Computed values

orthorhombic RuFrS2 (Immm, No. 71) was studied in r²SCAN+rVV10, where its m_e* equals 2.70 m0. monoclinic PaTlK2Se4 (P2/m, No. 10) was studied in r²SCAN+rVV10, where its m_e* equals 10.00 m0. Within r2SCAN, monoclinic NpCaLiN3 (P2_1/m, No. 11) is found to have a m_e* of 11.00 m0. SrTiTeO6 (P-31c) was studied in r2SCAN, where its m_e* equals 1.30 m0. Within r2SCAN, BiGa2S4 (P4/nnc) is found to have a m_e* of 3.00 m0. monoclinic ZrFeCl6 (C2/c, No. 15) was studied in r²SCAN+U+rVV10, where its m_e* equals 10.00 m0. monoclinic PaLa2Cs2Se6 (C2/m, No. 12) was studied in r²SCAN+rVV10, where its m_e* equals 3.80 m0. Within r2SCAN, orthorhombic CaKP3O9 (Pnma, No. 62) is found to have a m_e* of 0.59 m0.